Computed values

amorphous InGaZnO4 slab bearing 6.9 OH per square nanometer of surface, band of the torsion of OH bonded to Ga (one mode per cell) at the reacting site before the step O-H* + O-AlMe2* → (O)2AlMe* + CH4 (earlier: AlMe3 monomer binds at O-H and loses Me as CH4), computational cell 1.2 nm² in area by DFT-PBEsol (remark: not checked against measurements; one small patch, and a learned potential made the glass) => IR band intensity per simulation cell (electric field along the surface normal) 11 km/mol
OH/H2O-terminated AlN(0001) (3:1 ratio, all surface Al atoms capped), band of the Al-O stretch of OH2 bonded to Al (mixed with the motion of the slab's own bonds; 3 modes per cell), computational cell 1.0 nm² in area by DFT-PBEsol (remark: not checked against measurements; the slab has an unscreened polarization field) => IR band intensity per simulation cell (electric field along the surface normal) 6.7 km/mol
Ru(0001), with a quarter layer of O in hcp hollows (2×2), band of the skeletal bend at CH bonded to two C and Pt (mixed with the symmetric Pt-C stretch of CH3 bonded to Pt; the higher in wavenumber of 2 such; one mode per cell) at the reacting site after the step Pt(MeCp)Me3 → Pt(MeCp)Me2* + Me*, computational cell 1.0 nm² in area by rev-vdW-DF2 (remark: not checked against measurements; the product may have lower forms) => IR band intensity per simulation cell (electric field along the surface normal) 0.8 km/mol
amorphous SiO2 with 4.1 OH per nm², band of the rock of CH2 bonded to C and N (mixed with the rock of CH3 bonded to C; the lower in wavenumber of 2 such; 2 modes per cell) at the reacting site before the step O-H* + (O)2Hf(NEtMe)2* → (O)3Hf(NEtMe)* + HNEtMe (earlier: Hf(NEtMe)4 binds at O-H and loses NEtMe as HNEtMe, then the grafted group loses NEtMe as HNEtMe to another O-H), 1.5 nm² cell by DFT-PBEsol (remark: not checked against measurements; one small patch, and a learned potential made the glass; rough, from few k-points) => sum of the two in-plane components of the infrared intensity per cell 8.6 km/mol
bare α-Al2O3(0001), band of the symmetric Si-C stretch of CH3 bonded to Si (mixed with the Al-O stretch of O bonded to three Al and Si; one mode per cell) at the reacting site after the step SiMe3Cl → SiMe3* + Cl*, 1.4 nm² cell by DFT-PBEsol (remark: not checked against measurements; other bonds also changed, which the equation doesn't show; the product may have lower forms; less sure, as it couples to atoms that were held; rough, from few k-points) => sum of the two in-plane components of the infrared intensity per cell 14 km/mol
β-Si3N4(0001) with 6.0 NH2 and 6.0 NH per nm², band of the rock of NH2 bonded to Si (one mode per cell) at the reacting site after the step N-H* + HfCl4 → N-HfCl3* + HCl, 1.5 nm² cell by r²SCAN+rVV10 (remark: not checked against measurements; the product may have lower forms; less sure, as it couples to atoms that were held) => IR band intensity per simulation cell (electric field along the surface normal) 1.4 km/mol
H-covered Si(001)-2×1, band of the scissor of SiH2 bonded to two Si (one mode per cell) at the reacting site before the step H* + H* → H2(g) (with one atom from each of two neighbouring top atoms that aren't dimerised (SiH-H and GeH-H); each site atom also has an outer H), 2.4 nm² cell by r²SCAN+rVV10 (remark: not checked against measurements) => IR band intensity per simulation cell (electric field along the surface normal) 16 km/mol
(10-10) face of GaN whose topmost Ga atoms each carry one OH and whose topmost N atoms each carry one H, band of the antisymmetric Ga-N stretch of NH bonded to three Ga (mixed with the Ga-O stretch of OH bonded to Ga; 11 modes per cell), computational cell 1.0 nm² in area by rev-vdW-DF2 (remark: not checked against measurements; less sure, as it couples to atoms that were held) => IR band intensity per simulation cell (electric field along the surface normal) 1.9 km/mol
bare Mo(110) surface, band of the wag of H bonded to Mo and Si (one mode per cell) at the reacting site after the step SiH3* → SiH2* + H* (earlier: SiH4 dissociates at its bond to H), computational cell 1.1 nm² in area by rev-vdW-DF2 (remark: not checked against measurements; the product may have lower forms) => IR band intensity per simulation cell (electric field along the surface normal) 0.0 km/mol
hydroxylated monoclinic ZrO2(-111), with 4.5 bridging OH per nm², band of the bend of OH bonded to Hf and two Zr (the lower in wavenumber of 2 such; one mode per cell) at the reacting site after the step O-HfCl3* + H2O → O-HfCl2(OH)* + HCl (earlier: HfCl4 binds at O-H and loses Cl as HCl), 1.3 nm² cell by rev-vdW-DF2 (remark: not checked against measurements; the product may have lower forms) => IR band intensity per simulation cell (electric field along the surface normal) 17 km/mol
amorphous HfO2 slab bearing 6.7 OH per square nanometer of surface, band of the bend of OH bonded to two Hf (the 4th highest in wavenumber of 4 such; one mode per cell) at the reacting site after the step O-H* + MoO2Cl2 → O-MoO2Cl* + HCl, computational cell 1.2 nm² in area by DFT-PBEsol (remark: not checked against measurements; one small patch, and a learned potential made the glass; the product may have lower forms) => IR band intensity per simulation cell (electric field along the surface normal) 4.8 km/mol
clean 2×1-reconstructed Ge(001) surface, band of the antisymmetric Ge-H stretch of GeH3 bonded to Ge (2 modes per cell) at the reacting site after the step GeH4(g) → GeH3* + H* (at the two atoms of one dimer (bare Ge and bare Ge)), computational cell 2.6 nm² in area by DFT-PBEsol (remark: not checked against measurements; the product may have lower forms; rough, from few k-points) => sum of the two in-plane components of the infrared intensity per cell 250 km/mol
clean Si0.25Ge0.75(001)-2×1, band of the bend of SiH bonded to two Ge and Si (2 modes per cell) at the reacting site after the step SiH3CH3(g) → SiH2CH3* + H* (at the two atoms of one dimer (bare Si and bare Si)), 2.5 nm² cell by r²SCAN+rVV10 (remark: not checked against measurements; the product may have lower forms) => IR band intensity per simulation cell (electric field along the surface normal) 0.4 km/mol
hydroxylated MgO(111) surface (13.1 bridging OH/nm²), band of the antisymmetric C-H stretch of CH3 bonded to N (3 modes per cell) at the reacting site after the step O-H* + Hf(NMe2)4 → O-Hf(NMe2)3* + HNMe2, computational cell 0.9 nm² in area by r²SCAN+rVV10 (remark: not checked against measurements; the product may have lower forms) => IR band intensity per simulation cell (electric field along the surface normal) 5.3 km/mol
bare Ir(111) surface, band of the rock of CH2 bonded to C and Zn (mixed with the rock of CH3 bonded to C; one mode per cell) at the reacting site before the step ZnEt* → Zn* + Et* (earlier: ZnEt2 dissociates at its bond to Et), computational cell 1.0 nm² in area by r²SCAN+rVV10 (remark: not checked against measurements; noisy force constants) => IR band intensity per simulation cell (electric field along the surface normal) 0.3 km/mol
bare Pt(111), band of the Mo-O stretch of O bonded to Mo (one mode per cell) at the reacting site after the step MoO2Cl2 → MoO2Cl* + Cl*, 1.1 nm² cell by DFT-PBEsol (remark: not checked against measurements; the product may have lower forms) => IR band intensity per simulation cell (electric field along the surface normal) 19 km/mol